formula	space group	case	theory	band gap in RPBE [eV]
Rh(NO2)3	R3	compare: elements	RPBE	1.84
hexagonal Ni2Be3B	P63/mmc	compare: mixture	RPBE	0.00